Within r2SCAN meta-GGA, a Zn atom (neighbours O at 1.96, 1.99, 2.01 and 2.03 Å; H at 1.79 Å; nearest metal Ga at 3.06 Å; 1.79 Å from the defect) at interstitial H (charge 0; as H on metal; nearest metals Zn at 1.8 Å, Ga at 2.3 Å, Zn at 2.4 Å, Ga at 2.5 Å and Ga at 3.3 Å) in a-InGaZnO4 model prepared by cooling at 270 K/ps (remark: a learned potential made the glass; the structure isn't a minimum in HSE06; this form is never the stable one in HSE06) is found to have a s contribution to the local spin moment in the PAW sphere of -0.002 electrons, a spin-up minus spin-down p occupancy of the atom's PAW sphere of 0.008 electrons and a spin-up minus spin-down d occupation in the atom's PAW sphere of 0.055 electrons.
Within r2SCAN+rVV10, a full inhibitor layer of bis(dimethylamino)dimethylsilane (bound by SiMe2(NMe2)2 + 2 H* → SiC4H13N* + C2H7N) on amorphous WO3 slab with a surface OH density of 4.1 per nm², modeling the native oxide on tungsten (A = 1.46 nm², θ = 2.0 molecules nm⁻²) (remark: one patch of a glass that a learned potential made; the first product reacted further) is found to have a maximum opening diameter after the weakest-bound molecule is lost of 6.4 Å, a fraction of surface area covered by the molecules' vdW spheres of 0.79, a maximum opening diameter of 2.8 Å and an average height of each molecule's highest atom above the surface of 3.1 Å.
Within r2SCAN-D4//ωB97X-D3(BJ), gaseous NbCl4(NHMe) (name: tetrachloro(methylamido)niobium) (remark: not checked against measurements) is found to have an ionization energy without geometry relaxation of 9.64 eV, a VEA of 2.18 eV, an adiabatic electron affinity (EA_a) of 2.60 eV and a vertical photodetachment energy of the anion of 2.75 eV.
The removal of one surface atom as Ru(g) on S adsorbed on clean Ru(0001), coverage 5.3 nm⁻² (A = 0.76 nm² per surface cell) was studied in r2SCAN+rVV10 (remark: not checked against measurements; an upper bound), where its minimum removal energy over the sites sampled, any ligands coming from the surface equals 8.62 eV.